Computed values

PBEsol gives magnesium-doped ZrO₂ in the polar Pca2_1 phase, Mg on 3.12% of cation sites with compensating V_O on 1.56% of O sites ((111) film at +3% biaxial strain, one quasi-random Zr31MgO63 cell, uniform polarization reversal with oxygen crossing the cation planes, through Pbcm) (remark: the same calculation in r2SCAN+rVV10 missed its lab check; the polar phase is strongly distorted; real films switch at far lower fields) an intrinsic coercive field from the maximum slope of the switching path, forward of 15.0 MV/cm and a homogeneous-switching coercive field from the path's steepest slope, backward of 16.5 MV/cm.